Calculations on C on Si's site in FeSi-type RuSi (P213) with DD-RSH-CAM (remark: this method missed its lab check) yield an only stable charge of 0.00 e. Calculations on Al on Ga's site in zinc-blende GaSb (F-43m) with r2SCAN+rVV10 with HSE06 band edges yield an only stable charge of 0.00 e. With DD-RSH-CAM, we obtain for the Ar(i) defect in Si-I (remark: a lower state may be missing; this method missed its lab check) an only stable charge of 0.00 e. Calculations on Mg on Zn's site in wurtzite ZnO (P63mc) with r2SCAN with HSE06 band edges yield an only stable charge of 0.00 e. Calculations on the Co(Sn) defect in α-SnO with r2SCAN+rVV10 with HSE06 band edges (remark: this method missed its lab check) yield an only stable charge of 0.00 e. Calculations on the Er(Al) defect in CuAu-ordered GaAlAs2 (an ordered alloy) with HSE06 hybrid DFT yield an only stable charge of 0.00 e. With HSE06 hybrid DFT, we obtain for interstitial Ar in zinc-blende GeSi (F-43m) (remark: a lower state may be missing; this method missed its lab check) an only stable charge of 0.00 e. With r2SCAN with HSE06 band edges, we obtain for the Ga(Hf) defect in HfZrO4 (P-1, #2) (an ordered alloy) (remark: a further charge may be stable; this method missed its lab check) an only stable charge of -1 e. With r2SCAN+rVV10 with HSE06 band edges, we obtain for the O(Se) defect in 2H-WSe2 (P63/mmc, #194) an only stable charge of 0.00 e. Calculations on the B(Al) defect in In3AlAs4 (P-43m, #215) (an ordered alloy) with DD-RSH-CAM yield an only stable charge of 0.00 e. With r2SCAN with HSE06 band edges, we obtain for Na on Cu's site in Cu2O (Pn-3m) an only stable charge of 0.00 e. Calculations on the Y(In) defect in InSb-I with HSE06 hybrid DFT (remark: this method missed its lab check) yield an only stable charge of 0.00 e. With HSE06 hybrid DFT, we obtain for the Zr(Si) defect in 4H-SiC (P63mc, #186) (on the 2a site with 4 C neighbours at a mean 1.88 Å) an only stable charge of 0.00 e. With r2SCAN with HSE06 band edges, we obtain for interstitial Na in GaAl7N8 (Cm) (an ordered alloy) (remark: the carriers may be the host's own; a lower state may be missing; a further charge may be stable) an only stable charge of 1 e. Calculations on the Mg(Ge) defect in rhombohedral GeTe with r2SCAN+rVV10 with HSE06 band edges (remark: this method missed its lab check) yield an only stable charge of 0.00 e. With r2SCAN+rVV10 with HSE06 band edges, we obtain for the Mg(Cd) defect in hexagonal CdSe an only stable charge of 0.00 e. With DD-RSH-CAM, we obtain for the Fe(Zn) defect in zinc-blende ZnTe (remark: this method missed its lab check) an only stable charge of 0.00 e. Calculations on the P(As) defect in alpha-As2Te3 (on the 4i site with 3 Te neighbours at a mean 2.67 Å) with r2SCAN+rVV10 with HSE06 band edges (remark: this method missed its lab check) yield an only stable charge of 0.00 e. Calculations on the W(Mo) defect in 2H-MoSe2 with DD-RSH-CAM (remark: a further charge may be stable) yield an only stable charge of 0.00 e. With DD-RSH-CAM, we obtain for the Sn(Ge) defect in GeSi3 (P-4m2, #115) (an ordered alloy) (remark: this method missed its lab check) an only stable charge of 0.00 e. Calculations on Er on Ga's site in zinc-blende GaAs (F-43m) with HSE06 hybrid DFT yield an only stable charge of 0.00 e. Calculations on the Ta(Ti) defect in Pb2ZrTiO6 (R3m, #160) with r2SCAN with HSE06 band edges (remark: a further charge may be stable; this method missed its lab check) yield an only stable charge of 1 e. With r2SCAN+rVV10 with HSE06 band edges, we obtain for the Te(S) defect in 2H-WS2 an only stable charge of 0.00 e. Calculations on the Hf(Ge) defect in Ge-I with HSE06 hybrid DFT (remark: a further charge may be stable; this method missed its lab check) yield an only stable charge of 0.00 e. With HSE06 hybrid DFT, we obtain for the Cr(As) defect in As2Se3 (C2/m, #12) (on the 4i site with 6 Se neighbours at a mean 2.68 Å) (remark: this method missed its lab check) an only stable charge of 0.00 e. Calculations on the Y(In) defect in bixbyite In2O3 (Ia-3, #206) (on the 24d site with 6 O neighbours at a mean 2.19 Å) with r2SCAN with HSE06 band edges (remark: a further charge may be stable) yield an only stable charge of 0.00 e. Calculations on Sn on Ge's site in α-GeSe (Pnma) with DD-RSH-CAM yield an only stable charge of 0.00 e. With HSE06 hybrid DFT, we obtain for the N(P) defect in In4AsP3 (P-43m, #215) (an ordered alloy) an only stable charge of 0.00 e. With DD-RSH-CAM, we obtain for the La(In) defect in hexagonal InN (remark: this method missed its lab check) an only stable charge of 0.00 e. Calculations on the P(Sb) defect in rhombohedral Sb2Te3 (R-3m, #166) with HSE06 hybrid DFT (remark: this method missed its lab check) yield an only stable charge of 0.00 e. Calculations on interstitial K in Si2ON2 (Cmc21) with DD-RSH-CAM (remark: a lower state may be missing; the carriers may be the host's own; a further charge may be stable; this method missed its lab check) yield an only stable charge of 1 e. With r2SCAN+rVV10 with HSE06 band edges, we obtain for Te on S's site in 3R-MoS2 (R3m) (on the 3a site with 3 Mo neighbours at a mean 2.40 Å) an only stable charge of 0.00 e.